* amorphous InGaZnO4 with a low mass density of 4.75 g cm⁻³, O atom (bonded to 1 In and 2 Ga; 3.20 Å from the defect) at an O vacancy (charge 0; the missing O was bonded to 1 In, 2 Ga and 1 Zn; nearest metals Ga at 1.6 Å, In at 2.1 Å, Ga at 2.2 Å, Zn at 2.5 Å and Ga at 2.9 Å): HSE06 on r2SCAN geometries (remark: such values missed their lab check; a learned potential made the glass) quadrupole coupling C_Q of ¹⁷O 5.25 MHz